First-principles data

VS in Pnma, -0.5% biaxial strain in the (001) plane / CHGNet 0.3.0 (machine-learned potential) / lowest Γ-point phonon frequency excluding acoustic modes (imaginary reported as negative) 118.4 cm-1
Sr3Mg2Cu2As4 in P-3m1, no. 164 / DFT-r2SCAN / lowest Γ-point phonon frequency excluding acoustic modes (imaginary reported as negative) 55.72 cm-1 / average κ_L at 300 K 4.308 W/m-K / phonon thermal conductivity κ_ph in the plane normal to c at 300 K 4.730 W/m-K / phonon thermal conductivity along the c-axis at 300 K 3.464 W/m-K / average lattice thermal conductivity of the isotopically pure crystal at 300 K 4.362 W/m-K
CuZn2GaTe4 in I-42m, no. 121, -0.8% biaxial strain in the (100) plane / Hartree-Fock / lowest Γ-point phonon frequency excluding acoustic modes (imaginary reported as negative) 59.25 cm-1
K2SiH6 in Fm-3m, no. 225 / DFT (LDA) / lowest Γ-point phonon frequency excluding acoustic modes (imaginary reported as negative) 146.0 cm-1
Hf3Co2In3 in P-62m / DFT-r2SCAN / lowest Γ-point phonon frequency excluding acoustic modes (imaginary reported as negative) 79.33 cm-1
Ti2MoGa2 in C2/m, no. 12 / DFT-PBEsol / lowest Γ-point phonon frequency excluding acoustic modes (imaginary reported as negative) 101.3 cm-1 / electron-phonon interaction constant lambda 0.507 / mean free path of electrons at 300 K 3.738 nm
AlGaS2 in Cm, no. 8 / HSE06+D3(BJ) / lowest Γ-point phonon frequency excluding acoustic modes (imaginary reported as negative) 71.35 cm-1
CrFeCoSi in F-43m, no. 216 / DFT-r2SCAN / lowest Γ-point phonon frequency excluding acoustic modes (imaginary reported as negative) 273.1 cm-1
FeNi2Te4 in C2/m, no. 12, at 10 GPa / PET-OMat-S (machine-learned potential) / lowest Γ-point phonon frequency excluding acoustic modes (imaginary reported as negative) 58.83 cm-1
CaZnF5 in C2/c / PET-MAD-S 1.6 (machine-learned potential) / lowest Γ-point phonon frequency excluding acoustic modes (imaginary reported as negative) 47.40 cm-1
Nb6VZn in I4/mmm, no. 139 / DFT-HSE06 / lowest Γ-point phonon frequency excluding acoustic modes (imaginary reported as negative) 82.82 cm-1
K2ScInO4 in P2/m, on the lattice of K2TlInO4 / DFT-r2SCAN / lowest Γ-point phonon frequency excluding acoustic modes (imaginary reported as negative) 97.87 cm-1 / ⟨ε_∞⟩ 3.662 / zero-frequency electronic refractive index (directional average) 1.914